AgInSO5 (No. 15) was studied in r2SCAN meta-GGA, where its atomic volume equals 13.3 Å^3/atom.
FeCo2In4 intermetallic (No. 139) was studied in r2SCAN meta-GGA (remark: doubtful: the run may have ended in a false, metastable or unconverged electronic or spin state), where its N(E) within ~0.4 eV of EF equals 0.665 states/eV per atom, its spin polarisation near the Fermi level equals -49.69 % and its highest spin moment of any atom equals 2.498 Bohr magnetons.
CsSrCO3F (No. 187) ((11-20) plane strained biaxially by -0.75%) was studied in DFT (PBEsol), where its strain energy Es equals 0.558 meV/atom and its average in-plane stress (σxx + σyy)/2 (tensile > 0) equals -0.701 GPa.
LiZrRhSn (F-43m) was studied in DFT (PBEsol), where its calculated lowest direct bandgap equals 1.859 eV.
Within HSE06 hybrid DFT, L12 Ni3Ge (No. 221) (+0.8% uniaxial strain parallel to [111]) is found to have a lowest zone-center optical phonon frequency (negative if imaginary) of 152.1 1/cm.
Within HSE06+BSE, Be2SSe (No. 122) is found to have a n(589 nm) with excitonic effects of 2.474.
LiCo6P4 (lithium cobalt phosphide) (No. 187) was studied in PET-OMat-S (machine-learned potential), where its formation energy per atom equals -0.66 eV atom⁻¹.
Within HSE06 hybrid DFT, Ba2YZrO6 (barium yttrium zirconium oxide) (No. 12) is found to have a N(E) within ~0.2 eV of EF of 0.720 states/eV per atom, a polycrystalline shear modulus in the Voigt-Reuss-Hill approximation of 57.13 GPa, a Young's modulus E in the Hill approximation of 148.0 GPa, a Poisson's ratio (Voigt–Reuss–Hill average) of 0.295, a polycrystalline P-wave velocity of 5.834 km s⁻¹ and a polycrystalline shear wave velocity of 3.143 km s⁻¹.
CuP (copper phosphide) (No. 63) was studied in mBEEF (remark: doubtful), where its N(E) within ~0.2 eV of EF equals 0.374 states/eV per atom and its average vF equals 7.015 10⁵ m/s.
Mg2ZrIn intermetallic (No. 123) was studied in SOGGA11 (remark: without LO-TO splitting), where its highest phonon wavenumber at q = 0 (without LO–TO splitting) equals 247 1/cm.
Within DFT-LDA, Sn2CuIn intermetallic (No. 123) is found to have an atomic volume of 21.4 Å^3/atom.
Within PET-OMat-S (machine-learned potential), Mg2ZnO3 (magnesium zinc oxide) (No. 71) (+0.8% uniaxial strain parallel to [001]) is found to have a strain energy Es of 0.461 meV/atom and a σ_uniaxial (tensile > 0) of 1.916 GPa.
Within r2SCAN meta-GGA, Ti2ZnN (P63/mmc) is found to have a lowest zone-center optical phonon frequency (negative if imaginary) of 85.36 1/cm.
Within DFT (PBEsol), KNaCu2Se2 (potassium sodium copper selenide) (No. 164) ((0001) plane strained biaxially by -1%) is found to have a strain energy Es of 2.212 meV/atom and an average in-plane stress (σxx + σyy)/2 (tensile > 0) of -1.680 GPa.
Within DFT-LDA, MgZn3Se4 (magnesium zinc selenide) (No. 215) is found to have a direction-averaged hole mass mh (harmonic mean) of 0.256 m0.
Within PBEsol0, Pb2AlNbO6 (lead aluminum niobium oxide) (No. 225) (strained +3.6% in shear between [001] and [110]) is found to have a calculated Eg of 4.43 eV.